formula; case; theory; remark; result
gaseous SnH; name: tin monohydride; binary-encounter-Bethe (BEB) theory on G0W0 levels//ωB97X-D3(BJ); this method missed its lab check; peak value of the total electron ionisation cross-section Q_ion 5.98 Å²
gaseous Zn(vinyl)2; name: divinylzinc; binary-encounter-Bethe (BEB) theory on Hartree-Fock orbitals with an ωB97M-V threshold; this method missed its lab check; peak value of the total electron ionisation cross-section Q_ion 12.6 Å²
gaseous Ga(CF3); name: (trifluoromethyl)gallium; binary-encounter-Bethe (BEB) theory on Hartree-Fock orbitals with an ωB97M-V threshold; this method missed its lab check; peak value of the total electron ionisation cross-section Q_ion 7.34 Å²
gaseous SiCl2(NEt2); name: dichloro(diethylamido)silicon; binary-encounter-Bethe (BEB) theory on Hartree-Fock orbitals with an ωB97M-V threshold; this method missed its lab check; peak value of the total electron ionisation cross-section Q_ion 21.2 Å²
gaseous NiH(iPr-amd); name: (N,N'-diisopropylacetamidinato)hydridonickel; binary-encounter-Bethe (BEB) theory on Hartree-Fock orbitals with an ωB97M-V threshold; "not checked against measurements; its ionization threshold is unsure"; "peak value of the total electron ionisation cross-section Q_ion 26.7 Å²; incident electron energy at maximum ionization cross section 80 eV"
gaseous RhCp(CO)(thf); name: carbonyl(cyclopentadienyl)(tetrahydrofuran)rhodium; binary-encounter-Bethe (BEB) theory on Hartree-Fock orbitals with an ωB97M-V threshold; not checked against measurements; "peak value of the total electron ionisation cross-section Q_ion 30.6 Å²; incident electron energy at maximum ionization cross section 80 eV"
gaseous Y(NH2)(OEt)2; name: amidodiethoxoyttrium; binary-encounter-Bethe (BEB) theory on Hartree-Fock orbitals with an ωB97M-V threshold; not checked against measurements; "peak value of the total electron ionisation cross-section Q_ion 20.7 Å²; incident electron energy at maximum ionization cross section 80 eV"
gaseous SbCl2(NMe2); name: dichloro(dimethylamido)antimony; binary-encounter-Bethe (BEB) theory on Hartree-Fock orbitals with an ωB97M-V threshold; this method missed its lab check; peak value of the total electron ionisation cross-section Q_ion 17.7 Å²
gaseous Mo(tBu)F5; name: (tert-butyl)pentafluoromolybdenum; binary-encounter-Bethe (BEB) theory on G0W0 levels//ωB97X-D3(BJ); not checked against measurements; "peak value of the total electron ionisation cross-section Q_ion 20.9 Å²; incident electron energy at maximum ionization cross section 95 eV"
gaseous BMe2(hfac); name: (hexafluoroacetylacetonato)dimethylborane; binary-encounter-Bethe (BEB) theory on Hartree-Fock orbitals with an ωB97M-V threshold; this method missed its lab check; peak value of the total electron ionisation cross-section Q_ion 21.6 Å²
gaseous Si(NEt2)(OMe)3; name: (diethylamino)trimethoxysilane; binary-encounter-Bethe (BEB) theory on Hartree-Fock orbitals with an ωB97M-V threshold; this method missed its lab check; peak value of the total electron ionisation cross-section Q_ion 27.5 Å²
gaseous MoO2Cl(OH); name: chloro(hydroxo)dioxomolybdenum; binary-encounter-Bethe (BEB) theory on G0W0 levels//ωB97X-D3(BJ); not checked against measurements; "peak value of the total electron ionisation cross-section Q_ion 12.3 Å²; incident electron energy at maximum ionization cross section 88 eV"
gaseous InHF; name: fluorohydridoindium; binary-encounter-Bethe (BEB) theory on Hartree-Fock orbitals with an ωB97M-V threshold; this method missed its lab check; peak value of the total electron ionisation cross-section Q_ion 5.29 Å²
gaseous TaF4Cl; name: chlorotetrafluorotantalum; binary-encounter-Bethe (BEB) theory on G0W0 levels//ωB97X-D3(BJ); not checked against measurements; "peak value of the total electron ionisation cross-section Q_ion 11.2 Å²; incident electron energy at maximum ionization cross section 102 eV"
gaseous V(NtBu)I3; name: (tert-butylimido)triiodovanadium; binary-encounter-Bethe (BEB) theory on G0W0 levels//ωB97X-D3(BJ); not checked against measurements; "peak value of the total electron ionisation cross-section Q_ion 33.5 Å²; incident electron energy at maximum ionization cross section 63 eV"
gaseous AgCl(PH3); name: chloro(phosphine)silver; binary-encounter-Bethe (BEB) theory on G0W0 levels//ωB97X-D3(BJ); not checked against measurements; "peak value of the total electron ionisation cross-section Q_ion 14.4 Å²; incident electron energy at maximum ionization cross section 70 eV"
gaseous AlF3; name: aluminium trifluoride; binary-encounter-Bethe (BEB) theory on G0W0 levels//ωB97X-D3(BJ); this method missed its lab check; peak value of the total electron ionisation cross-section Q_ion 5.62 Å²
gaseous CF3COF; name: trifluoroacetyl fluoride; binary-encounter-Bethe (BEB) theory on G0W0 levels//ωB97X-D3(BJ); this method missed its lab check; peak value of the total electron ionisation cross-section Q_ion 8.70 Å²
gaseous Mo(CO)(PF3); name: carbonyl(trifluorophosphine)molybdenum; binary-encounter-Bethe (BEB) theory on G0W0 levels//ωB97X-D3(BJ); "not checked against measurements; a ground state's spin is unsure"; "peak value of the total electron ionisation cross-section Q_ion 16.4 Å²; incident electron energy at maximum ionization cross section 84 eV"
gaseous GaMeEt; name: ethyl(methyl)gallium; binary-encounter-Bethe (BEB) theory on G0W0 levels//ωB97X-D3(BJ); this method missed its lab check; peak value of the total electron ionisation cross-section Q_ion 13.1 Å²
gaseous MoCl3Br2; name: dibromotrichloromolybdenum; binary-encounter-Bethe (BEB) theory on G0W0 levels//ωB97X-D3(BJ); not checked against measurements; "peak value of the total electron ionisation cross-section Q_ion 23.8 Å²; incident electron energy at maximum ionization cross section 66 eV"
gaseous SeS; name: selenium monosulfide; binary-encounter-Bethe (BEB) theory on G0W0 levels//ωB97X-D3(BJ); this method missed its lab check; peak value of the total electron ionisation cross-section Q_ion 8.17 Å²
gaseous OtBu; name: tert-butoxyl radical; binary-encounter-Bethe (BEB) theory on G0W0 levels//ωB97X-D3(BJ); this method missed its lab check; peak value of the total electron ionisation cross-section Q_ion 12.8 Å²
gaseous AsH2(NH2); name: aminoarsine; binary-encounter-Bethe (BEB) theory on Hartree-Fock orbitals with an ωB97M-V threshold; this method missed its lab check; peak value of the total electron ionisation cross-section Q_ion 7.42 Å²